initially bare diamond(100), with symmetric dimers (2×1), after adsorbing 1.0 HF per nm², surface unit cell of 1.01 nm² / r²SCAN+rVV10 (remark: from a provisional projection; r2SCAN+rVV10's magnetism here may be an artefact) / mean ICOHP per F–C bond, added F with 1 C neighbours: -12.04 eV / avg. F-C bond order from ICOBI, added F on 1 C: 0.88